DFT results

According to r2SCAN ΔSCF on r2SCAN+rVV10 geometries, a C atom (in C2H6AlO; bonded to 3 H and C) of the adsorbed product of the step O-AlEt2* + H2O → O-AlEt(OH)* + C2H6 (earlier: AlEt3 monomer binds at O-H and loses Et as C2H6) on α-cristobalite SiO2(101) with 4.9 single silanols per nm² (coverage 0.61 per nm²) (remark: not checked against measurements; the product may have lower forms) has a C 1s XPS chemical shift vs. C bonded to 3 H and one C in gaseous triethylaluminium of -0.55 eV, an initial-state part of the C 1s shift (relative to C bonded to 3 H and C in gaseous AlEt3) of 0.03 eV and a final-state (screening) part of the C 1s shift (relative to C bonded to 3 H and C in gaseous AlEt3) of -0.58 eV.